DFT results

| Formula | Symmetry | Method | λ × mean-squared phonon energy [meV²] | Logarithmic average phonon frequency ω_log in r2SCAN, including any spin-orbit correction [meV] |
|---|---|---|---|---|
| Zr2Si | I4/mcm, #140 | r2SCAN meta-GGA | 133 | 21.5 |